Calculations on NaScMo2O8 (space group P-3m1) with r2SCAN yield a calculated bandgap energy of 4.1 eV.